First-principles data

## Ca2Hf3O8 [#12], +2.25% shear deformation between [100] and [010]
DFT-PBEsol results
ΔE vs. the undeformed cell: 0.735 meV/atom
shear stress τ: 0.752 GPa

## double perovskite NaLa2TaO6, -1.6% biaxial strain parallel to (010)
DFT (r2SCAN) results
ΔE vs. the undeformed cell: 4.064 meV/atom
mean in-plane stress (negative in compression): -2.995 GPa

## Mg6GeO8 [#225], -1.5% biaxial strain parallel to (001)
DFT (r2SCAN) results
ΔE vs. the undeformed cell: 4.870 meV/atom
mean in-plane stress (negative in compression): -5.134 GPa

## Cd3Se2Te [#156], -1.5% biaxial strain parallel to (0001)
rSCAN results
ΔE vs. the undeformed cell: 3.913 meV/atom
mean in-plane stress (negative in compression): -1.218 GPa

## Ga2SeS [P3m1], +1.5% uniaxial strain along [1-100], other dimensions held
rVV10 results
ΔE vs. the undeformed cell: 1.556 meV/atom
axial stress under uniaxial loading (tensile positive): 1.370 GPa

## ordered Ga0.5Al0.5N [#166], +2.25% axial strain along [0001] at fixed cross-section
DFT (r2SCAN) results
ΔE vs. the undeformed cell: 8.418 meV/atom
axial stress under uniaxial loading (tensile positive): 13.80 GPa

## Bi3SbS4Br4 [#1], +2.4% (100) biaxial strain, out-of-plane dimension fixed
DFT (LDA) results
ΔE vs. the undeformed cell: 7.448 meV/atom
mean in-plane stress (negative in compression): 1.767 GPa

## zinc-blende AlAs [F-43m], +0.75% biaxial strain in the (001) plane
DFT (LDA) results
ΔE vs. the undeformed cell: 0.867 meV/atom
mean in-plane stress (negative in compression): 0.820 GPa

## RbTlCuAuI4 [#5], [100] axis strained uniaxially by -0.5%
hybrid DFT (HSE06) results
ΔE vs. the undeformed cell: 0.042 meV/atom
axial stress under uniaxial loading (tensile positive): -0.066 GPa

## Cs2LiAuF6 [#139], +2.25% shear deformation between [110] and [001]
r2SCAN+D3(BJ) results
ΔE vs. the undeformed cell: 0.510 meV/atom
shear stress τ: 0.426 GPa

## Hf2SnS2Se4 [P3m1], +1.5% biaxial strain in the (0001) plane
optB86b-vdW results
ΔE vs. the undeformed cell: 4.573 meV/atom
mean in-plane stress (negative in compression): 2.015 GPa

## Hf3ZrSn2 [P-4m2], -0.5% biaxial strain in the (001) plane
PET-OMat-S (machine-learned potential) results
ΔE vs. the undeformed cell: 0.284 meV/atom
mean in-plane stress (negative in compression): -0.392 GPa

## MgCd3SeTe3 [#156], [11-20] axis strained uniaxially by +0.75%
DFT-PBEsol results
ΔE vs. the undeformed cell: 0.209 meV/atom
axial stress under uniaxial loading (tensile positive): 0.276 GPa

## Mg2ZnO3 [#9], +1.2% biaxial strain parallel to (001)
PET-OMat-S (machine-learned potential) results
ΔE vs. the undeformed cell: 2.608 meV/atom
mean in-plane stress (negative in compression): 2.788 GPa

## CsK2Sb [#225], -2% biaxial strain parallel to (001)
BEEF-vdW results
ΔE vs. the undeformed cell: 2.187 meV/atom
mean in-plane stress (negative in compression): -0.398 GPa

## Na2TlNbO4 [I-42m], -3% biaxial strain in the (001) plane, other dimensions held
r2SCAN+D3(BJ) results
ΔE vs. the undeformed cell: 13.87 meV/atom
mean in-plane stress (negative in compression): -4.992 GPa

## Mg3Te2S [Cc], -0.75% biaxial strain in the (001) plane
DFT-PBEsol results
ΔE vs. the undeformed cell: 0.755 meV/atom
mean in-plane stress (negative in compression): -0.554 GPa

## CV2 [#164], [11-20] axis strained uniaxially by +2.4%
GFN1-xTB (tight binding) results
ΔE vs. the undeformed cell: 4.200 meV/atom
axial stress under uniaxial loading (tensile positive): 4.660 GPa

## InGaB2N4 [I-42m], +1.6% uniaxial strain along [001], other dimensions held
PET-OMat-S (machine-learned potential) results
ΔE vs. the undeformed cell: 3.016 meV/atom
axial stress under uniaxial loading (tensile positive): 6.500 GPa

## K4H2ClBr [#10], -3% biaxial strain parallel to (001)
r2SCAN+D4 results
ΔE vs. the undeformed cell: 4.519 meV/atom
mean in-plane stress (negative in compression): -0.892 GPa

## β-cristobalite SiO2 [#122], [110] axis strained uniaxially by -2%
DFT (r2SCAN) results
ΔE vs. the undeformed cell: 1.342 meV/atom
axial stress under uniaxial loading (tensile positive): -1.008 GPa

## cubic MgO2, [001] axis strained uniaxially by +3%
DFT (r2SCAN) results
ΔE vs. the undeformed cell: 5.692 meV/atom
axial stress under uniaxial loading (tensile positive): 6.285 GPa

## V2MoO8 [Cmm2], -2% biaxial strain in the (001) plane
DFT (r2SCAN) results
ΔE vs. the undeformed cell: 10.04 meV/atom

## ZnHgSeTe [#156], +3% (001) biaxial strain, out-of-plane dimension fixed
Stillinger-Weber (force field) results
ΔE vs. the undeformed cell: 17.67 meV/atom
mean in-plane stress (negative in compression): 3.273 GPa